With HSE06-D3(BJ), we obtain for the band of the antisymmetric Hf-Cl stretch of Cl bonded to Hf (one mode per cell) at the reacting site before the step O-HfCl3* + H2Se → O-HfCl2(SeH)* + HCl (earlier: HfCl4 binds at O-H and loses Cl as HCl) on SiO2(101) (α-cristobalite, 4.9 single silanols/nm²) (1.6 nm² cell) a mean length of the stretching bonds of 2.362 Å.